First-principles data

We ran HSE06 hybrid DFT on the (101) facet of tetragonal Ca₄BiSbO in I4mm, no. 107 (terminated by Ca over Sb, from the bulk band edges) and found that its E_vac − E_CBM is 1.84 eV. When Cu on In's site in Cu2InAlTe4 in I-42m (in the growth that favours it most) is calculated with r2SCAN+rVV10 with HSE06 band edges (remark: further charges may be stable), the E_form (EF at midgap) is 0.43 eV. We ran r2SCAN+rVV10 on the (001) facet of triclinic C₁₂H₁₀Cl₃N₂Sb in P1̄, no. 2 (terminated by Cl over H₂Cl) and found that its theoretical energy gap at the surface is 1.95 eV. When the (001) facet of tetragonal BaAu₂S₂ in I4₁/amd, no. 141 (terminated by half a plane of BaS₂ over 2 Au, from the bulk band edges) is calculated with HSE06 hybrid DFT, the ionization potential (IP) is 5.23 eV. We ran HSE06 hybrid DFT on diffusion of interstitial Sb in fluorite-type CaF₂ (q = -1) (remark: The lowest form's or the saddle's largest moves, in the smaller cell and then in HSE06, add up to over 0.8 Å, so HSE06's value is less sure) and found that its migration energy (Em) for three-dimensional transport is 0.33 eV. When interstitial O in SrTiO3 in P4mm is calculated with r2SCAN with HSE06 band edges (remark: further charges may be stable; By its imaginary polar vibration the perfect crystal would distort at 0 K, and these numbers are for the undistorted form), the transition level ε(0/2−) measured from the VBM is 2.07 eV and the transition level ε(0/2−) measured down from the CBM is 1.29 eV. We ran r2SCAN+rVV10 with HSE06 band edges on a Li substitutional on In in zincblende InP in F4̄3m, no. 216 (remark: further charges may be stable) and found that its transition level ε(0/−) measured from the VBM is 0.04 eV, its transition level ε(0/−) measured down from the CBM is 1.37 eV, its transition level ε(−/2−) measured from the VBM is 0.18 eV and its transition level ε(−/2−) measured down from the CBM is 1.24 eV. We ran r2SCAN meta-GGA on the (010) facet of wolframite-type ZnWO₄ (terminated by 2 O over Zn) and found that its azimuthally averaged tensile surface stress is 1.3 N/m.